## ZnCdCu4Si2Se8 (Pm)
PBEsol results
enthalpy of formation: -0.37 eV atom⁻¹